DFT results

Task: estimate the r2SCAN result for CuNi₂Sc₂ [Immm].
Answer: electric field gradient (EFG) V_zz at scandium nuclei -2.02 ×10²¹ V/m², asymmetry parameter η of the Sc EFG tensor 0.63, magnitude of e²qQ/h at the Sc site 10.8 MHz, highest Sc NQR frequency 2.21 MHz, electric field gradient (EFG) V_zz at nickel nuclei 6.53 ×10²¹ V/m² and asymmetry parameter η of the Ni EFG tensor 0.24